crystal  symmetry  case  theory  distance between the Zn-O neighbours that the load stretches most (at 17.5% shear strain) [Å]  distance between the Zn-O neighbours that the load stretches most (at 21% shear strain) [Å]  distance between the Zn-O neighbours that the load stretches most (at 24.5% shear strain) [Å]  distance between the Zn-O neighbours that the load stretches most (at 28% shear strain) [Å]
hexagonal zinc monoxide (ZnO)  P6_3mc, hexagonal  wurtzite structure, in shear on (10-10) along [0001], other stresses relaxed  r2SCAN  1.994  2.002  2.014  2.032